$\mathrm{Ni_{Si}}$ in RhSi [#62] was studied in r²SCAN (remark: not checked against measurements; it's magnetic in only some functionals), where its ΔE$_{f}$ relative to the most stable Ni site (Rh-rich limit set by E$_{f}$ = 0 for a native defect) equals 0.00 eV, its ΔE$_{f}$ relative to the most stable Ni site (Si-rich limit set by E$_{f}$ = 0 for a native defect) equals 4.70 eV and its E$_{f}$ − E$_{f}$,min for Ni sites at mid-range chemical potentials equals 1.60 eV.

Within r²SCAN+rVV10, a surface Zn atom (bonded to 3 O, and to Cl of the adsorbate; level with the adsorbate-free surface's top heavy atom; one of 2 alike) beside the adsorbed product of the step MoO2Cl2 → MoO2Cl* + Cl* on wurtzite (B4) ZnO with a bare (10-10) surface (coverage 0.75 per nm²) (remark: the product may have lower forms) is found to have a shortest Zn–O bond length of 1.94 Å, a max. Zn-O bond distance of 2.05 Å and a d(Zn–Cl_ads) of 2.35 Å.